Calculated properties

According to rev-vdW-DF2, VSn2PtS8 (P2/m) (-3.6% uniaxial strain along [100], other dimensions held) has a net moment of 0.08 μB per atom.
According to r²SCAN, Ba2CuOsO6 (I4/m) (-1.5% biaxial strain in the (001) plane) has a net moment of 0.23 μB per atom.
At the r²SCAN level, Mn₂Ni₄PtPd (Pmmm) (biaxially strained by +0.75% in the (001) plane) shows a net moment of 1.38 μB per atom.
At the HSE06+SOC level, GdSH (P4/nmm) shows a net moment of 2.32 μB per atom.
At the r²SCAN level, K₆Fe₂O₅ (Cm) (+0.8% [001] uniaxial strain) shows a net moment of 0.00 μB per atom.
At the r2SCAN-L level, Pt₂VS₆ (C2/m) (cell parameters taken from Pt₂TaS₆) shows a net moment of 0.11 μB per atom.
At the mBEEF level, Y₂MnPt₄As₃ (P4̄m2) shows a net moment of 0.46 μB per atom.
At the HISS level, Ba₂PdNiSb₂ (P6̄m2) (biaxially strained by +1.2% in the (0001) plane) (remark: doubtful: the cells may be in different spin or electronic states, so their differences needn't come from the stated change) shows a net moment of 0.19 μB per atom.
At the optB86b-vdW level, CrRuPd₆ (P4/mmm) (remark: doubtful) shows a net moment of 0.58 μB per atom.
According to r²SCAN, Mn₂Au₃ (I4/mmm) has a net moment of 1.72 μB per atom.
At the GGA-PBEsol level, MnNi₆Sn (P4/mmm) shows a net moment of 0.57 μB per atom.
According to GGA-PBEsol, Ti₂CrIr₂CuGa₂ (P4̄m2) (P4̄m2 atomic arrangement with 100% mixed pairs) has a net moment of 0.15 μB per atom.
At the LDA level, BaSrCaRuO₆ (F4̄3m) (remark: not the ground state) shows a net moment of 0.12 μB per atom.
At the PBEsol+U level, RbCrSe₂O₈ (P3̄) (magnetic configuration: parallel) shows a net moment of 0.25 μB per atom.
At the r²SCAN level, TaCo₆Cu (P4/mmm) (+3% [001] uniaxial strain) shows a net moment of 0.95 μB per atom.
According to GGA-PBEsol, Pd₆MnNiS₈ (P2/m) (+0.5% [100] uniaxial strain) has a net moment of 0.22 μB per atom.
According to SCAN+rVV10, ScAgCu₂F₈ (I4̄) (biaxially strained by +1.2% in the (001) plane) has a net moment of 0.17 μB per atom.
According to PBEsol+SOC, Mn₃Ag₂ (I4/mmm) has a net moment of 2.16 μB per atom.
At the LDA level, UGa (Cmmm) (started as Cmmm) (remark: doubtful) shows a net moment of 0.06 μB per atom.
At the OFR2 level, FeAu₃F₇ (Cmmm) shows a net moment of 0.37 μB per atom.
According to MGGAC, Li₂ReI₆ (P3̄1m) (remark: not the ground state) has a net moment of 0.33 μB per atom.
At the GGA-PBEsol level, CoPt₂Cu₂Al (Fmm2) shows a net moment of 0.20 μB per atom.
According to B3PW91, GdSCl (P4/nmm) has a net moment of 2.33 μB per atom.
At the GGA-PBEsol level, MnCo₄Te₆ (R3̄) (remark: not the ground state) shows a net moment of 0.30 μB per atom.
At the HSEsol level, FeNi₇B₄ (Cmm2) shows a net moment of 0.33 μB per atom.
At the BEEF-vdW level, CrRu (Pm-3m) shows a net moment of 1.00 μB per atom.
According to mTASK, Sr₃HfTiMnO₉ (P3m1) has a net moment of 0.20 μB per atom.
At the GGA-PBEsol level, Ti₃Co₄ (I4/mmm) shows a net moment of 0.65 μB per atom.
At the HSE level, CoNi5O8 (F-43m) (-2% biaxial strain in the (111) plane) (remark: doubtful) shows a net moment of 0.07 μB per atom.
At the OFR2 level, Ir₃Co (I4/mmm) (+2% [001] uniaxial strain) shows a net moment of 0.41 μB per atom.
At the PBEsol+SOC level, MnZn₂ (P4/mmm) (remark: not the ground state) shows a net moment of 0.90 μB per atom.
At the HSE12s level, Fe₃Co₃Pt₄ (P3m1) shows a net moment of 1.76 μB per atom.